Computed values

We ran DD-r2SCAN on interstitial O (O$_{i}$) in cubic In$_2$O$_3$ (in its lowest form at each charge) (remark: not checked against measurements) and found that its P$_{min}$ (q = 0), lowest principal value of the elastic dipole tensor P$_{ij}$ (P > 0 for expansion) is 6.0 eV, its intermediate eigenvalue of the elastic dipole tensor in charge state 0 (positive for lattice expansion) is 8.3 eV and its highest principal component of the elastic dipole tensor, P$_{max}$ (charge state 0, positive for expansion of the host) is 12.9 eV.
When the H-H pair (H$_{i}$–H$_{i}$) in 3C-SiC (in its lowest form at each charge) is calculated with DFT-HSE06 (remark: the pair may not be bound; not checked against measurements), the lowest principal value of the force dipole tensor at defect charge q = +2, Fermi level at the top of the valence band (positive when it dilates the crystal) is -1.6 eV, the elastic dipole P$_{mid}$ (intermediate eigenvalue, positive for outward expansion of the crystal), charge +2, E$_F$ = VBM is 10.0 eV and the largest principal value of the elastic dipole tensor in charge state +2 with the Fermi level at the VBM (positive for lattice expansion) is 10.8 eV.
When the H-vacancy pair (H$_{i}$–V$_{O}$) in ZnGaInO$_4$ (space group P2/m, monoclinic) (with its cations ordered, in its lowest form at each charge) is calculated with DFT-r2SCAN (remark: not checked against measurements), the lowest principal value of the force dipole tensor at defect charge q = +1, Fermi level at the top of the valence band (positive when it dilates the crystal) is -3.4 eV, the elastic dipole P$_{mid}$ (intermediate eigenvalue, positive for outward expansion of the crystal), charge +1, E$_F$ = VBM is -0.8 eV and the largest principal value of the elastic dipole tensor in charge state +1 with the Fermi level at the VBM (positive for lattice expansion) is 3.4 eV.
We ran DFT-HSE06 on substitutional O (O$_{Ge}$) in Ge (in its lowest form at each charge) and found that its lowest principal value of the force dipole tensor at defect charge q = -1, Fermi level at the top of the valence band (positive when it dilates the crystal) is -12.9 eV, its elastic dipole P$_{mid}$ (intermediate eigenvalue, positive for outward expansion of the crystal), charge -1, E$_F$ = VBM is -5.3 eV and its largest principal value of the elastic dipole tensor in charge state -1 with the Fermi level at the VBM (positive for lattice expansion) is 3.0 eV.